First-principles data

1. strontium scandium silver telluride (SrScAgTe₃) (P2₁/m, monoclinic): r²SCAN minimum distance from Ag to any other atom 2.796 angstrom
2. potassium silver oxide (KAgO₂) (C2/m, monoclinic): HSE06 minimum distance from Ag to any other atom 1.997 angstrom